DFT results

A C atom (in a molecule with no bond to the surface; bonded to 2 C and N) of intact adsorbed aniline on α-cristobalite SiO2(101) with 2.4 OSiMe3 and 2.4 OH per nm² (coverage 0.61 per nm²) was studied in r2SCAN on r2SCAN+rVV10 geometries (remark: one of several forms of this termination), where its Bader charge of C (ground state) equals 0.29 e, its Bader charge of C (with the core hole, counting its charge) equals -0.86 e and its adsorbate's gain of Bader electrons with the core hole (which overstates the charge transfer) equals 0.09.

Within r2SCAN on r2SCAN+rVV10 geometries, a C atom (bonded to 3 H and Al, and to Ir of the surface) of intact adsorbed AlMe2Cl on clean Ir(111) surface (0.98 nm⁻² coverage) (remark: partly dissociated, with a bond stretched by over 18%) is found to have a Bader charge of C (ground state) of -0.38 e, a Bader charge of C (with the core hole, counting its charge) of -1.22 e and an adsorbate's gain of Bader electrons with the core hole (which overstates the charge transfer) of 0.68.

A C atom (bonded to 2 O and C, and to N of the surface) of intact adsorbed acetic acid on aminated monoclinic HfO2(001) (bridging NH2: 3.8 nm⁻², bridging OH: 3.8 nm⁻²) (0.95 nm⁻² coverage) was studied in r2SCAN on r2SCAN+rVV10 geometries (remark: the surface is metastable, as it has a lower form; at best metastable, as a reacted form is lower; a bond of the surface opens), where its Bader charge of C (ground state) equals 1.45 e, its Bader charge of C (with the core hole, counting its charge) equals 0.28 e and its adsorbate's gain of Bader electrons with the core hole (which overstates the charge transfer) equals 0.67.

Within r2SCAN on r2SCAN+rVV10 geometries, a C atom (in C2H6Al; bonded to 3 H and Al; one of 2 alike) of reacted AlMe3 (split into C2H6AlF (with F from the slab, on F) and CH3 (on Si)) on 2×1-reconstructed Si(100) slab with both atoms of every dimer singly F-terminated (0.85 nm⁻² coverage) (remark: other products may be lower) is found to have a Bader charge of C (ground state) of -0.64 e, a Bader charge of C (with the core hole, counting its charge) of -1.37 e and an adsorbate's gain of Bader electrons with the core hole (which overstates the charge transfer) of 0.10.

A C atom (in C4H8O; bonded to 3 H and C) of reacted butanal (turned into C4H9O2 (with OH from the slab, on Ti)) on TiN(111) covered by 2/3 ML O + 1/3 ML OH, both on the N sites that continue the bulk lattice (1.08 nm⁻² coverage) was studied in r2SCAN on r2SCAN+rVV10 geometries (remark: an idealized termination; other products may be lower), where its Bader charge of C (ground state) equals -0.04 e.

Within r2SCAN on r2SCAN+rVV10 geometries, a C atom (bonded to 3 H and C) of gaseous trichloro(propyl)silane (Si(nPr)Cl3) (isolated molecule) is found to have a Bader charge of C (ground state) of 0.08 e and a Bader charge of C (with the core hole, counting its charge) of -1.10 e.

Within r2SCAN on r2SCAN+rVV10 geometries, a C atom (in C3NiO3; bonded to O and Ni) of the adsorbed product of the step Ni(CO)4 → Ni(CO)3* + CO* on clean Ru(0001) surface (0.99 nm⁻² coverage) (remark: the product may have lower forms) is found to have a Bader charge of C (ground state) of 0.98 e, a Bader charge of C (with the core hole, counting its charge) of 0.34 e and an adsorbate's gain of Bader electrons with the core hole (which overstates the charge transfer) of 0.96.

A C atom (in C2H5; bonded to 3 H and C, and to Mo of the surface) of reacted GaEt3 (split into C4H10Ga (on Mo) and C2H5 (on Mo)) on clean Mo(110) surface (0.89 nm⁻² coverage) was studied in r2SCAN on r2SCAN+rVV10 geometries (remark: other products may be lower), where its Bader charge of C (ground state) equals -0.06 e, its Bader charge of C (with the core hole, counting its charge) equals -1.13 e and its adsorbate's gain of Bader electrons with the core hole (which overstates the charge transfer) equals 0.60.

A C atom (bonded to O and 2 C; C-O 1.31 Å, C-C 1.36 to 1.52 Å) of gaseous hexafluoroacetylacetone (enol) (Hhfac) (isolated molecular species) was studied in r2SCAN on r2SCAN+rVV10 geometries, where its Bader charge of C (ground state) equals 0.69 e and its Bader charge of C (with the core hole, counting its charge) equals -0.42 e.

Within r2SCAN on r2SCAN+rVV10 geometries, a C atom (in C4H10AlO; bonded to 3 H and C; one of 2 alike) of reacted AlMe2(OiPr) (split into C4H10AlO (on Ni and Si) and CH3 (on Si)) on bare NiSi(010), in the setting Pnma, whose b is the shortest axis (coverage 0.44 per nm²) (remark: the thin slab distorts; the surface is metastable, as it has a lower form; other products may be lower) is found to have a Bader charge of C (ground state) of -0.02 e, a Bader charge of C (with the core hole, counting its charge) of -1.12 e, an adsorbate's gain of Bader electrons with the core hole (which overstates the charge transfer) of 0.34 and a range of the initial-state C 1s shifts over the like atoms (highest less lowest) of 0.28 eV.

A C atom (bonded to H, C and N; one of 2 alike) of gaseous 1,3-dimethylimidazol-2-ylidene (IMe) (isolated molecular species) was studied in r2SCAN on r2SCAN+rVV10 geometries, where its Bader charge of C (ground state) equals 0.42 e and its Bader charge of C (with the core hole, counting its charge) equals -0.78 e.

Within r2SCAN on r2SCAN+rVV10 geometries, a C atom (bonded to H, 2 C and Ru; C-C 1.41 to 1.43 Å, C-Ru 2.32 Å; one of 2 alike) of intact adsorbed Ru(EtCp)2 on clean W(110) surface (0.88 nm⁻² coverage) (remark: partly dissociated, with a bond stretched by over 18%) is found to have a Bader charge of C (ground state) of -0.18 e, a Bader charge of C (with the core hole, counting its charge) of -1.25 e, an adsorbate's gain of Bader electrons with the core hole (which overstates the charge transfer) of 0.88 and a range of the initial-state C 1s shifts over the like atoms (highest less lowest) of 0.11 eV.

A C atom (bonded to 3 H and Al; C-Al 1.97 Å) of intact adsorbed AlMe3 on a-InGaZnO4 (6.9 OH/nm²) (0.86 nm⁻² coverage) was studied in r2SCAN on r2SCAN+rVV10 geometries (remark: one small patch, and a learned potential made the glass; the surface is metastable, as it has a lower form; at best metastable, as a reacted form is lower), where its Bader charge of C (ground state) equals -0.68 e, its Bader charge of C (with the core hole, counting its charge) equals -1.32 e and its adsorbate's gain of Bader electrons with the core hole (which overstates the charge transfer) equals 0.08.

A C atom (in C2H5S; bonded to 3 H and C) of reacted EtSH (split into C2H5S (on La) and H (on O)) on hydroxylated hexagonal La2O3(0001) (10.0 OH/nm²) (0.83 nm⁻² coverage) was studied in r2SCAN on r2SCAN+rVV10 geometries (remark: one of several forms of this termination; the surface is metastable, as it has a lower form; other products may be lower), where its Bader charge of C (ground state) equals 0.04 e.

A C atom (bonded to 3 H and C; one of 2 alike) of gaseous tris(dimethylamido)(isopropyl)tin (Sn(iPr)(NMe2)3) (isolated molecular species) was studied in r2SCAN on r2SCAN+rVV10 geometries, where its Bader charge of C (ground state) equals -0.04 e and its Bader charge of C (with the core hole, counting its charge) equals -1.10 e.

A C atom (bonded to 3 H and N; one of 10 alike) of gaseous pentakis(dimethylamido)niobium (Nb(NMe2)5) (isolated molecular species) was studied in r2SCAN on r2SCAN+rVV10 geometries, where its Bader charge of C (ground state) equals 0.35 e, its Bader charge of C (with the core hole, counting its charge) equals -0.75 e and its range of the initial-state C 1s shifts over the like atoms (highest less lowest) equals 0.30 eV.